{"compound": "Sc5Pd2As", "space_group": "I4/mcm", "method": "r2SCAN meta-GGA", "Re εr at 633 nm wavelength": -4.1, "imaginary permittivity ε″ at 633 nm": 12}
{"compound": "LaAuGe3", "space_group": "Cmcm", "method": "r2SCAN meta-GGA", "Re εr at 633 nm wavelength": -8.1, "imaginary permittivity ε″ at 633 nm": 24}
{"compound": "Ca4YTe5", "space_group": "I4/mmm", "method": "r2SCAN+rVV10", "Re εr at 633 nm wavelength": 5.1, "imaginary permittivity ε″ at 633 nm": 0.37}
{"compound": "CaLaInSn", "space_group": "Pmmm", "method": "r2SCAN meta-GGA", "Re εr at 633 nm wavelength": -3.3, "imaginary permittivity ε″ at 633 nm": 18}
{"compound": "NbZn7", "space_group": "Fm-3m", "method": "r2SCAN meta-GGA", "Re εr at 633 nm wavelength": 5.3, "imaginary permittivity ε″ at 633 nm": 15}
{"compound": "Ca4PtBi", "space_group": "C2/c", "method": "r2SCAN meta-GGA", "Re εr at 633 nm wavelength": 2.3, "imaginary permittivity ε″ at 633 nm": 7.0}
{"compound": "DyRhBi", "space_group": "P-62m", "method": "r2SCAN meta-GGA", "Re εr at 633 nm wavelength": 7.5, "imaginary permittivity ε″ at 633 nm": 13}
{"compound": "CaNi2Zn2", "space_group": "I4/mmm", "method": "r2SCAN meta-GGA", "Re εr at 633 nm wavelength": -9.4, "imaginary permittivity ε″ at 633 nm": 14}
{"compound": "SrMg5Pt2", "space_group": "Immm", "method": "r2SCAN meta-GGA", "Re εr at 633 nm wavelength": -12, "imaginary permittivity ε″ at 633 nm": 11}
{"compound": "Mg6In5", "space_group": "Cmmm", "method": "r2SCAN meta-GGA", "Re εr at 633 nm wavelength": -26, "imaginary permittivity ε″ at 633 nm": 28}
{"compound": "SrIrPdGa2", "space_group": "P4/nmm", "method": "r2SCAN meta-GGA", "Re εr at 633 nm wavelength": -6.8, "imaginary permittivity ε″ at 633 nm": 16}
{"compound": "LaPd2Au3", "space_group": "Imm2", "method": "r2SCAN meta-GGA", "Re εr at 633 nm wavelength": 0.62, "imaginary permittivity ε″ at 633 nm": 27}
{"compound": "Mg3AgZn2", "space_group": "Cmmm", "method": "r2SCAN meta-GGA", "Re εr at 633 nm wavelength": -31, "imaginary permittivity ε″ at 633 nm": 14}
{"compound": "Y4BiN3", "space_group": "P63/mmc", "method": "r2SCAN meta-GGA", "Re εr at 633 nm wavelength": -3.8, "imaginary permittivity ε″ at 633 nm": 4.4}
{"compound": "AgTe2Se", "space_group": "R3m", "method": "r2SCAN+rVV10", "Re εr at 633 nm wavelength": -34, "imaginary permittivity ε″ at 633 nm": 24}
{"compound": "Y2GaAs", "space_group": "Cmcm", "method": "r2SCAN meta-GGA", "Re εr at 633 nm wavelength": 7.4, "imaginary permittivity ε″ at 633 nm": 13}
{"compound": "ScRh2Ge", "space_group": "I4/mmm", "method": "r2SCAN meta-GGA", "Re εr at 633 nm wavelength": 8.6, "imaginary permittivity ε″ at 633 nm": 16}
{"compound": "Pd5AuZn6", "space_group": "Cmmm", "method": "r2SCAN meta-GGA", "Re εr at 633 nm wavelength": -8.4, "imaginary permittivity ε″ at 633 nm": 8.6}
{"compound": "CeTiGe", "space_group": "I4/mmm", "method": "r2SCAN meta-GGA", "Re εr at 633 nm wavelength": 4.7, "imaginary permittivity ε″ at 633 nm": 19}
{"compound": "Y2MgZn7", "space_group": "P-4m2", "method": "r2SCAN meta-GGA", "Re εr at 633 nm wavelength": -5.9, "imaginary permittivity ε″ at 633 nm": 11}
{"compound": "Ca3Zn4Al7", "space_group": "C2/m", "method": "r2SCAN meta-GGA", "Re εr at 633 nm wavelength": -5.1, "imaginary permittivity ε″ at 633 nm": 25}
{"compound": "ThSc4Mg3", "space_group": "P4/mmm", "method": "r2SCAN meta-GGA", "Re εr at 633 nm wavelength": -6.2, "imaginary permittivity ε″ at 633 nm": 22}
{"compound": "MoPd9Zn2", "space_group": "P4/mmm", "method": "r2SCAN meta-GGA", "Re εr at 633 nm wavelength": -11, "imaginary permittivity ε″ at 633 nm": 28}
{"compound": "Dy3Ni6Al2", "space_group": "Im-3m", "method": "r2SCAN meta-GGA", "Re εr at 633 nm wavelength": -15, "imaginary permittivity ε″ at 633 nm": 33}
{"compound": "SrAlGeF", "space_group": "P4/nmm", "method": "r2SCAN meta-GGA", "Re εr at 633 nm wavelength": 13, "imaginary permittivity ε″ at 633 nm": 1.3}
{"compound": "Ta3Sb2S6", "space_group": "P63/mcm", "method": "r2SCAN meta-GGA", "Re εr at 633 nm wavelength": 8.4, "imaginary permittivity ε″ at 633 nm": 12}
{"compound": "HoNi4P2", "space_group": "P42/mnm", "method": "r2SCAN meta-GGA", "Re εr at 633 nm wavelength": -3.3, "imaginary permittivity ε″ at 633 nm": 14}
{"compound": "CaYPd5P2", "space_group": "P4/mmm", "method": "r2SCAN meta-GGA", "Re εr at 633 nm wavelength": -5.2, "imaginary permittivity ε″ at 633 nm": 23}
{"compound": "NiGe", "space_group": "P4/nmm", "method": "r2SCAN meta-GGA", "Re εr at 633 nm wavelength": -4.2, "imaginary permittivity ε″ at 633 nm": 27}
{"compound": "PrOsPO", "space_group": "P4/nmm", "method": "r2SCAN meta-GGA", "Re εr at 633 nm wavelength": 14, "imaginary permittivity ε″ at 633 nm": 11}
{"compound": "Hf15In4Al", "space_group": "P4/mmm", "method": "r2SCAN meta-GGA", "Re εr at 633 nm wavelength": -9.3, "imaginary permittivity ε″ at 633 nm": 25}
{"compound": "CaScHf2N4", "space_group": "Imma", "method": "r2SCAN meta-GGA", "Re εr at 633 nm wavelength": 1.2, "imaginary permittivity ε″ at 633 nm": 0.57}